DFT results

According to B2GP-PLYP-D3(BJ)//ωB97X-D3(BJ), the gas-phase dissociation SnMe3(SiMe3) → SnMe2(SiMe3) + CH3 (remark: not checked against measurements) has a bond dissociation energy (BDE) at 0 K of 2.81 eV.

At the PBE0-D3(BJ)//ωB97X-D3(BJ) level, the gas-phase dissociation C5F12 → n-C4F9 + CF3 (parent molecule: perfluoropentane) (remark: not checked against measurements) shows a bond dissociation energy (BDE) at 0 K of 3.58 eV.

According to B2GP-PLYP-D3(BJ)//ωB97X-D3(BJ), the gas-phase dissociation ZrCl3I → ZrCl2I + Cl (remark: not checked against measurements) has a bond dissociation energy (BDE) at 0 K of 4.94 eV.

At the CCSD(T)//ωB97X-D3(BJ) level, the gas-phase dissociation AlMe(OH)2 → AlMe(OH) + OH (remark: not checked against measurements) shows a bond dissociation energy (BDE) at 0 K of 5.59 eV.

At the r2SCAN-D4//ωB97X-D3(BJ) level, CF2BrI → CF2I + Br (gas phase) (remark: not checked against measurements) shows a bond dissociation energy (BDE) at 0 K of 2.58 eV.

At the r2SCAN-D4//ωB97X-D3(BJ) level, the gas-phase dissociation Ta(NtBu) → Ta + NtBu (remark: not checked against measurements; an atom's spin-orbit lowering may be too small) shows a bond dissociation energy (BDE) at 0 K of 5.71 eV.

According to r2SCAN-D4//ωB97X-D3(BJ), the gas-phase dissociation Zr(MeCp)Me → Zr(MeCp) + CH3 (remark: not checked against measurements; a ground state's spin is unsure) has a bond dissociation energy (BDE) at 0 K of 2.86 eV.

According to r2SCAN-D4//ωB97X-D3(BJ), the gas-phase dissociation Zn(OiPr) → Zn + OiPr (remark: not checked against measurements) has a bond dissociation energy (BDE) at 0 K of 1.36 eV.